FePt9Zn2 intermetallic (P4/mmm, #123)
functional: r2SCAN meta-GGA
average Bader volume per Fe atom: 9.4 Å^3
average Bader volume per Pt atom: 16.4 Å^3
average Bader volume per Zn atom: 9.8 Å^3

La5Mg intermetallic (P4/mmm, #123)
functional: r2SCAN meta-GGA
ε″ (interband, 0.5 eV): 63
ε″ (interband, 0.75 eV): 46
ε″ (interband, 1 eV): 46
ε″ (interband, 1.25 eV): 38
ε″ (interband, 1.5 eV): 31
ε″ (interband, 2 eV): 21